DFT results

We ran r²SCAN+rVV10 on tetragonal Pa(110) grown on cubic ZrMo2(111) and found that its separation work is 5.01 J m-2, its minimum interfacial distance is 3.01 angstrom and its interfacial contact potential is -0.94 eV.
We ran r²SCAN+rVV10 with HSE06 band edges on tetragonal BaSrTi2O6(100) [perovskite (110)] contacted by orthorhombic Nb3B4(001) (remark: this method failed a lab check: a barrier's change between two metals on one substrate) and found that its n-type barrier height is 0.08 eV and its p-type barrier height is 3.23 eV.
We ran r2SCAN on Nb3Pt deposited on amorphous Al2O3 (remark: a learned potential made the glass; this method failed a lab check: effective work function on HfO₂) and found that its gate electrode EWF is 3.985 eV.
We ran r²SCAN+rVV10 with HSE06 band edges on orthorhombic CaSnO3(010) contacted by hexagonal YSi2(10-10) (remark: this method failed a lab check: a barrier's change between two metals on one substrate) and found that its n-type barrier height is 0.63 eV and its p-type barrier height is 3.58 eV.
When tetragonal Cs2HgO2(001) grown on rhombohedral CaGa2As2(11-20) is calculated with r²SCAN+rVV10, the separation work is 0.39 J m-2, the minimum interfacial distance is 2.09 angstrom and the interface dipole Δ is -1.79 eV.
When the amorphous Zr0.8Hf0.2O1.22N0.52/Ge insulator-semiconductor interface is calculated with r2SCAN (remark: a learned potential made the glass; this method failed its lab check), the gate insulator density ρ_ins is 6.119 g/cm³ and the relative permittivity of the insulating film at optical frequencies is 5.375.
When cubic Mg2Sn(110) contacted by orthorhombic PtGe(001) is calculated with r²SCAN+rVV10 with HSE06 band edges (remark: this method failed a lab check: a barrier's change between two metals on one substrate), the n-type barrier height is 0.03 eV and the p-type barrier height is 0.01 eV.
When crystalline HfNbN2 deposited on amorphous ZrO2, interfacial oxygen 4.5 nm⁻² is calculated with r2SCAN (remark: a learned potential made the glass), the work function of the metal surface exposed by separating the interface is 6.157 eV.
When hexagonal Ta4AlC3(0001) grown on orthorhombic Bi2Al4O9(100) is calculated with r²SCAN+rVV10, the minimum interfacial distance is 2.71 angstrom and the interface dipole Δ is 0.74 eV.
When cubic NiO(100) grown on cubic ZnGa2O4(100) is calculated with r²SCAN+rVV10, the separation work is 1.36 J m-2, the minimum interfacial distance is 1.92 angstrom and the interface dipole Δ is -0.83 eV.
We ran r²SCAN+rVV10 on hexagonal NiSb(10-10) grown on hexagonal Ho(0001) and found that its separation work is 2.79 J m-2, its minimum interfacial distance is 2.89 angstrom and its interfacial contact potential is 1.37 eV.
When Pm-3m ZrRh3(100) on I-42d AgInTe2(001) is calculated with r²SCAN+rVV10 (remark: this method failed a lab check: work of separation), the separation work is 2.70 J m-2.
When Au3Ni on amorphous ZrO2 is calculated with r2SCAN (remark: a learned potential made the glass; this method failed a lab check: effective work function on HfO₂), the gate electrode EWF is 4.793 eV.
We ran r²SCAN+rVV10 on Fm-3m YSb(100) on Pnma GeS(100) and found that its minimum interfacial distance is 2.81 angstrom and its interface dipole Δ is -0.25 eV.
We ran r²SCAN+rVV10 on cubic ScPt3(111) grown on hexagonal LiO(0001) and found that its minimum interfacial distance is 1.92 angstrom and its interface dipole Δ is 2.01 eV.
When the Ba(110)/MgO(001) (rock salt type) interface is calculated with r²SCAN+rVV10 (remark: this method failed a lab check: a work of adhesion's change between two substrates), the ideal work of separation (W_sep) is 0.34 J m-2, the metal–substrate work of adhesion Wa (not exceeding 2σ_metal) is 0.34 J m-2 and the equilibrium contact angle is 99 degrees.
When epitaxial HfO2 grown on Si(001), with 4 added O atoms is calculated with r²SCAN+rVV10 (remark: carriers leaked into the film; not checked against measurements), the out-of-plane high-frequency dielectric constant of the film is 4.52.
When tetragonal HgCdTe2(001) [zincblende (100)] contacted by cubic PaAs(100) is calculated with r²SCAN+rVV10 with HSE06 band edges (remark: this method failed a lab check: a barrier's change between two metals on one substrate), the n-type barrier height is -0.28 eV and the p-type barrier height is 0.71 eV.
When monoclinic AlWO4(20-1) contacted by cubic Ti3AlN(110) is calculated with r²SCAN+rVV10 with HSE06 band edges (remark: this method failed a lab check: a barrier's change between two metals on one substrate), the n-type barrier height is 0.33 eV and the p-type barrier height is 2.00 eV.
When the Be(0001)/MgO(001) (rock salt type) interface is calculated with r²SCAN+rVV10 (remark: this method failed a lab check: a work of adhesion's change between two substrates), the ideal work of separation (W_sep) is 0.42 J m-2, the metal–substrate work of adhesion Wa (not exceeding 2σ_metal) is 0.42 J m-2 and the equilibrium contact angle is 142 degrees.
We ran r2SCAN on crystalline MoTiN2 deposited on amorphous HfSiO4 (remark: a learned potential made the glass) and found that its work function of the metal surface exposed by separating the interface is 3.097 eV and its unrelaxed Wad is 1.112 J m-2.
We ran HSE06 with spin–orbit coupling on the ZnO–Mg0.3125Cd0.125Zn0.5625O heterointerface, strained to ZnO (0001) and found that its conduction band lineup (Mg0.3125Cd0.125Zn0.5625O measured from ZnO) is 0.097 eV, its computed band gap of ZnO is 2.472 eV and its computed band gap of Mg0.3125Cd0.125Zn0.5625O is 2.692 eV.
We ran HSE06 with spin–orbit coupling on the In0.4375Ga0.5625As0.3125P0.6875–InGaP (In content 37.5%) heterointerface, strained to GaAs (001) and found that its conduction band lineup (In0.375Ga0.625P measured from In0.4375Ga0.5625As0.3125P0.6875) is 0.184 eV, its valence band lineup (In0.4375Ga0.5625As0.3125P0.6875 measured from In0.375Ga0.625P) is 0.202 eV, its computed band gap of In0.4375Ga0.5625As0.3125P0.6875 is 1.565 eV and its computed band gap of In0.375Ga0.625P is 1.951 eV.
We ran r2SCAN on largely disordered MgNi deposited on amorphous HfO2, interfacial oxygen 2 nm⁻² (remark: a learned potential made the glass; this method failed its lab check) and found that its gate electrode EWF is 3.727 eV.